DFT results

## hexagonal ordered W<sub>0.5</sub>Mo<sub>0.5</sub>Sb [P-6m2, No. 187]
PET-OMat-S (machine-learned potential) results
incompressibility: 145 GPa